First-principles data

* VNi6Cu (space group P-6m2): r2SCAN formation energy -0.04 eV per atom
* CaBi2PtO6 (space group R3): r2SCAN formation energy -1.48 eV per atom
* K2PtNpO6 (space group I4/mmm): r2SCAN formation energy -1.98 eV per atom
* cotunnite-type SrH2 (space group Pnma): r2SCAN formation energy -0.66 eV per atom; vs lab value: formation enthalpy -180.5 kJ/mol, or -0.6236 eV/atom (298 K)
* Pd3Ca2As (space group R-3m): r2SCAN formation energy -0.81 eV per atom
* SnSc3N2 (space group P63/mmc): r2SCAN formation energy -1.68 eV per atom
* ordered Ba0.5Ca0.5Au (space group Amm2): r2SCAN formation energy -0.77 eV per atom
* Au2CoSc8 (space group C2/m): r2SCAN formation energy -0.43 eV per atom